{"compound": "orthorhombic MgSiN2", "system": "H at an interstitial site", "method": "DFT (r2SCAN)", "change of the cell's net moment with one H atom added [μB]": 1}